DFT results

formula	symmetry	system	theory	onset of strong absorption (10 per μm) [eV]	reflectance at 589 nm [%]	refractive index at 589 nm	extinction coefficient at 589 nm	refractive index at 193 nm	extinction coefficient at 193 nm	experiment
Ag2HgSnS2Te2	Aem2	-	hybrid DFT (HSE06)	1.833	33.49	3.460	0.959	2.120	1.986	-
PbSiO3	Pmmn	-	r²SCAN+rVV10	4.353	13.45	2.158	0.000	2.143	0.986	PbSiO3 (amorphous): refractive index = 1.915 (at 589 nm)
skippenite (Bi2Se2Te)	R-3m	+3.6% uniaxial strain along [0001]	HSEsol	1.826	54.64	6.131	1.794	0.936	1.508	-
tetragonal Ge2 N4 Si1	I-42d	-1% uniaxial strain along [001]	DFT-PBEsol	4.415	17.46	2.436	0.000	2.870	1.079	-
monoclinic Ge1 O2 Sn1	Pc	-	r²SCAN+rVV10	3.190	21.05	2.696	0.000	1.660	1.290	-
K2NiF4-type Ca2GeO4	I4/mmm	-	DFT (r2SCAN)	5.356	10.26	1.943	0.000	2.511	0.407	-
BaF2	P63/mmc	-	DFT-PBEsol	6.929	6.950	1.716	0.000	2.031	0.007	BaF2 (Fm-3m): refractive index = 1.47 (nominal over transparency range)
Sr3ZnO4	Amm2	-	DD-r²SCANH	5.249	7.295	1.740	0.000	1.885	0.280	-
Zn5CdGeO8	Immm	on the lattice of Zn5CdSnO8	DFT (r2SCAN)	3.431	13.98	2.194	0.012	2.082	0.653	-
Ca4GaTaO8	Cmmm	-	DFT (r2SCAN)	4.634	11.78	2.045	0.000	2.481	0.849	-
orthorhombic N	Immm	-	HSE06+D3	10.35	2.145	1.343	0.000	1.419	0.000	N2 (solid): refractive index = 1.22 (4 K)
MgCd2HgS4	I-42m	+1.6% uniaxial strain along [100], other dimensions held	hybrid DFT (HSE06)	3.624	17.56	2.443	0.010	2.542	1.077	-